Simulation summary

formula  symmetry  case  functional  remark  result
CaPd7  Fm-3m  -  r2SCAN  -  electronic density of states near the Fermi level (within about 0.2 eV) 1.283 states/eV per atom
MgZn8  I4/mmm  -  GAM  -  electronic density of states near the Fermi level (within about 0.2 eV) 0.337 states/eV per atom
PdNi2Al  P4/mmm  -1% uniaxial strain along [001]  rSCAN  -  electronic density of states near the Fermi level (within about 0.2 eV) 0.641 states/eV per atom; average Fermi velocity 3.205 10⁵ m/s; near-E_F spin polarization -65.59 %; largest on-site spin moment 0.410 μB
Zr4N2SbS  P-6m2  -  LDA  -  electronic density of states near the Fermi level (within about 0.2 eV) 0.386 states/eV per atom
Sr2AuGa3  P-6m2  -  MS-PBEl  -  electronic density of states near the Fermi level (within about 0.2 eV) 0.694 states/eV per atom
LaBr2 (lanthanum dibromide)  R3m  +2.4% (0001) biaxial strain  LDA  doubtful: the average over energy may be far from the value at the Fermi level itself, and can even change the other way  electronic density of states near the Fermi level (within about 0.2 eV) 1.541 states/eV per atom
FeNi4  Immm  -1.5% (100) biaxial strain  HSE06  -  electronic density of states near the Fermi level (within about 0.2 eV) 0.291 states/eV per atom; near-E_F spin polarization -28.07 %; largest on-site spin moment 3.373 μB; strain energy 0.895 meV/atom; mean in-plane stress (negative in compression) -4.041 GPa
fluorite-type PtSn2  -  -1% (111) biaxial strain  r2SCAN+SOC  -  electronic density of states near the Fermi level (within about 0.2 eV) 0.315 states/eV per atom; average Fermi velocity 8.457 10⁵ m/s; strain energy 1.623 meV/atom; mean in-plane stress (negative in compression) -1.188 GPa
Rb2In2PbSn  P4mm  -  HSE06  doubtful  electronic density of states near the Fermi level (within about 0.2 eV) 0.163 states/eV per atom
Sr2Mg2PdPtSi4  C222  -  rVV10  -  electronic density of states near the Fermi level (within about 0.2 eV) 0.332 states/eV per atom
PdCu4  I4/m  +0.75% uniaxial strain along [001]  HSE12s  -  electronic density of states near the Fermi level (within about 0.2 eV) 0.235 states/eV per atom; strain energy 0.153 meV/atom; longitudinal stress in uniaxial tension (+) or compression (−) 0.438 GPa
SrAu2Zn2  I4/mmm  -  WC  -  electronic density of states near the Fermi level (within about 0.2 eV) 0.419 states/eV per atom
HfZr2NbN4  Pmm2  -  HSE06  -  electronic density of states near the Fermi level (within about 0.2 eV) 0.337 states/eV per atom
FePtAgNi5  P4/mmm  -  LDA  -  electronic density of states near the Fermi level (within about 0.2 eV) 1.225 states/eV per atom; near-E_F spin polarization -57.34 %; largest on-site spin moment 2.762 μB
YGaH6  R-3m  -  LAK  -  electronic density of states near the Fermi level (within about 0.2 eV) 0.054 states/eV per atom
YRuIrSi2  I-4m2  -  LDA (VWN)  -  electronic density of states near the Fermi level (within about 0.2 eV) 0.319 states/eV per atom
Y2Ni2GeSi  P-6m2  -  PBEsol+U  -  electronic density of states near the Fermi level (within about 0.2 eV) 0.898 states/eV per atom
InAu2Bi  Pm  at 8 GPa  MS1  -  electronic density of states near the Fermi level (within about 0.2 eV) 0.358 states/eV per atom; average Fermi velocity 10.28 10⁵ m/s
CaZrBi2  R-3m  +2.4% [1-100] uniaxial strain, lateral dimensions fixed  PBEsol  -  electronic density of states near the Fermi level (within about 0.2 eV) 0.280 states/eV per atom; average Fermi velocity 5.588 10⁵ m/s; strain energy 4.413 meV/atom; longitudinal stress in uniaxial tension (+) or compression (−) 1.974 GPa
Sr2CuIn3  Cm  with the lattice vectors of Sr2AuIn3  r2SCAN  -  electronic density of states near the Fermi level (within about 0.2 eV) 0.508 states/eV per atom; polarization-averaged intraband plasma energy 3.364 eV; mean ρ_0 × λ over crystal directions 22.90 10⁻¹⁶ Ω m²
AgInSn2  P4/mmm  +4.5% shear strain between [100] and [001]  HISS  -  electronic density of states near the Fermi level (within about 0.2 eV) 0.330 states/eV per atom; average Fermi velocity 10.62 10⁵ m/s; shear stress component 0.454 GPa
NbNi2  Immm  -  WC  -  electronic density of states near the Fermi level (within about 0.2 eV) 0.736 states/eV per atom; average Fermi velocity 3.795 10⁵ m/s
Sr2Cu2CdO2Se2  I4/mmm  with the lattice vectors of Sr2Cu2ZnO2Se2  PBEsol  -  electronic density of states near the Fermi level (within about 0.2 eV) 0.035 states/eV per atom
LaNiGa3  I-4m2  -  LAK  -  electronic density of states near the Fermi level (within about 0.2 eV) 0.468 states/eV per atom
LaHfPt2Ge2  P-3m1  -  MS-B86bl  -  electronic density of states near the Fermi level (within about 0.2 eV) 0.457 states/eV per atom
HfInS2  R-3m  -  LDA  -  electronic density of states near the Fermi level (within about 0.2 eV) 0.425 states/eV per atom; average Fermi velocity 5.782 10⁵ m/s
SrAgGaN  P4/nmm  with the lattice vectors of SrCuGaN  HSE06  doubtful  electronic density of states near the Fermi level (within about 0.2 eV) 0.194 states/eV per atom
Al2Ni3In  R-3m  -  r2SCAN+rVV10  -  electronic density of states near the Fermi level (within about 0.2 eV) 0.418 states/eV per atom
ZrTiPd  P4/nmm  -1.6% (001) biaxial strain  rev-vdW-DF2  -  electronic density of states near the Fermi level (within about 0.2 eV) 0.950 states/eV per atom; strain energy 2.398 meV/atom; mean in-plane stress (negative in compression) -0.711 GPa
ZrPd2Zn3  P4mm  -  HSE06  -  electronic density of states near the Fermi level (within about 0.2 eV) 0.456 states/eV per atom
FeCu2Ga4  I4/mmm  -2% (100) biaxial strain  PBEsol  -  electronic density of states near the Fermi level (within about 0.2 eV) 0.479 states/eV per atom; strain energy 9.168 meV/atom; mean in-plane stress (negative in compression) -5.536 GPa
TaNbMo3  I4mm  -  r2SCAN  -  electronic density of states near the Fermi level (within about 0.2 eV) 0.525 states/eV per atom; polarization-averaged intraband plasma energy 7.012 eV; basal-plane Drude plasma energy ħω_p 7.328 eV; Drude plasma energy ħω_p along the c axis 6.334 eV; mean ρ_0 × λ over crystal directions 8.021 10⁻¹⁶ Ω m²; in-plane ρλ product 7.353 10⁻¹⁶ Ω m²